Calculations on Ag substituting for In in delafossite CuInO2 (R-3m) (1 in 7) with SCAN yield a total magnetization of the cell of 2 Bohr magnetons and a maximum local spin moment of 0.490 Bohr magnetons. Calculations on a neutral Tl interstitial in CsNaTlBi (R3m) (32-atom cell, from the pure elements) with PET-OMat-S (machine-learned potential) yield a formation energy of 0.4 eV. With HSE06, we obtain for Al2O7V2(001) surface (C2/c, #15) (4.8 Å film) a maximum local spin moment of 0.813 Bohr magnetons. Calculations on a neutral vacancy on the fluorine sublattice (VF) (site 5 of 6) in BaBi2F12 (P-1, #2) (30-atom cell) with PBEsol yield a total magnetization of the cell of 1 Bohr magnetons and a maximum local spin moment of 0.361 Bohr magnetons. With HSE06, we obtain for ordered Cd0.4Hg0.2Zn0.4Se(11-20) surface (R3m, #160) (8.3 Å film) a CBM depth below vacuum of 4.1 eV. With r2SCAN, we obtain for a neutral vacancy on the boron sublattice (VB) in B2CaPd8Y (P-31m, #162) (36-atom cell) an electronic DOS in a window of about ±0.4 eV centered on the Fermi energy of 0.335 states/eV per atom. Calculations on the (110) surface of TaOsSb (F-43m) (8.7 Å film) with HSE06 yield a computed bandgap energy of 0.4 eV. Calculations on Pb3S5Sn2(010) surface (C2/m, #12) (8.2 Å film) with HSE06 yield a surface energy γ of 0.1 J m⁻². Calculations on a neutral vacancy on the zinc sublattice (VZn) (next to 6 Ga and 4 Zn) in Ga7LaZn5 (C2, #5) (26-atom cell, from the pure elements) with PBEsol yield a formation energy of 0.0 eV. Calculations on AsCSb2Zr4(11-20) surface (P-3m1, #164) (7.2 Å film) with r2SCAN yield a surface energy γ of 1.4 J m⁻². With BEEF-vdW, we obtain for a neutral vacancy on the germanium sublattice (VGe) in GeNbO6Sc (P4_2nm, #102) (36-atom cell) a total magnetization of the cell of 2 Bohr magnetons and a maximum local spin moment of 0.622 Bohr magnetons. Calculations on ordered Ba0.5Sr0.5Ir (Pmc2_1, #26) with LAK yield a computed bandgap energy of 0.0 eV.